Calculated properties

r2SCAN run on Ba2Pb2As2O (space group I4/mmm) finished: density of states N(E) averaged over approximately E_F ± 0.2 eV = 0.098 states/eV per atom